r2SCAN gives W-for-Si substitution at the (211) twin boundary in C11b MoSi2 (Γ = 1/0.85 atoms/nm²) (remark: not checked against measurements) an energy of the solute at its most stable segregation site minus that on a substitutional site in bulk MoSi2 of -2.92 eV.